Computed values

With GLLB-SC, we obtain for InAl5N6 (P3m1, #156) (ε_biax = -1% in the (0001) plane) a mean electron effective mass of 0.47 electron masses.
With DFT-PBEsol, we obtain for FePdPtAu5 (Pmm2, #25) (remark: not the ground state) a calculated band gap of 0.00 eV.
Calculations on SrLaCu2Ge12 (I4/mmm, #139) (ε_biax = -0.5% in the (100) plane) with DFT-PBEsol yield a density of states within about 0.4 eV of the Fermi level of 0.446 states/eV per atom, an energy relative to the unstrained cell of -0.437 meV/atom and a mean in-plane stress, positive in tension of 0.427 GPa.
With DFT-r2SCAN, we obtain for CsNaZnS2 (C2/c, #15) (-1.5% strain applied along the [100] axis) a hole mass (harmonic mean over directions) of 0.903 m_e, an energy relative to the unstrained cell of 0.357 meV/atom and a uniaxial stress, positive in tension of -0.285 GPa.
Calculations on Zn4SeTe2S (Cm, #8) (+1.6% strain applied along the [001] axis) with GLLB-SC yield a mean electron effective mass of 0.13 electron masses.
With rSCAN, we obtain for MnAuPd (I4mm, #107) (remark: not the ground state) a net magnetic moment of 1.42 μB per atom.
With PET-OMat-S (machine-learned potential), we obtain for Nb2CoNiSi2 (R-3m, #166) a formation energy of -0.10 eV per atom.
With DFT (LDA), we obtain for calcium scandium oxide (Fd-3m, #227) a formation energy of -3.80 eV per atom.
Calculations on CoNi5Cu4 (P4/mmm) (-2.4% uniaxial strain along [100]) with vdW-DF-C09 (remark: doubtful: the average over energy may be far from the value at the Fermi level itself, and can even change the other way) yield a density of states within about 0.2 eV of the Fermi level of 1.084 states/eV per atom.
With PET-MAD-S 1.6+D3(BJ) (machine-learned potential), we obtain for InGaAlTe3 (Cm, #8) (+2.4% biaxial (001) strain at constant perpendicular cell length) an energy relative to the unstrained cell of 6.763 meV/atom and a mean in-plane stress, positive in tension of 1.299 GPa.
Calculations on Fe2Ag3Ge (P6_3/mmc, #194) with DFT-PBEsol yield a volume of 16.1 Å³ per atom.
With DFT-PBEsol, we obtain for AgCdGaTe2Se (Cc, #9) (ε_biax = -1.5% in the (100) plane) a volume of 28.8 Å³ per atom.
With N12-SX, we obtain for C4H4N8O2 (P21/c) (at 1.5 GPa) a calculated band gap of 3.28 eV.
Calculations on B19 TiAu martensite (-0.75% strain applied along the [010] axis) with PET-OMat-S (machine-learned potential) yield an energy relative to the unstrained cell of 0.158 meV/atom and a uniaxial stress, positive in tension of -0.387 GPa.
Calculations on Na3CrH6 (C2/m, #12) with HSEsol (remark: doubtful) yield a hole mass (harmonic mean over directions) of 1.406 m_e.
Calculations on ScRuC2 (P4/nmm, #129) with WC yield a calculated band gap of 0.00 eV.